r²SCAN molecular dynamics predicts that a recoiling As atom in GaAs (space group F-43m) (bonded to 4 Ga, 144-atom cell at 0 K, kicked along [0.17 -1 0.01], 48° from pointing at a bonded neighbour, on a line that passes 1.6 Å from the Ga atom 4.4 Å ahead, one trajectory after a recoil of 15.7 eV) has a final number of arsenic vacancies (V_As) of 1, a final number of gallium vacancies (V_Ga) of 0.00, a residual misplaced atom count (interstitial, shifted or anti-site) of 3, a number of same-species replacements of 0.00 and a final displacement of the primary knock-on atom of 4.6 angstrom.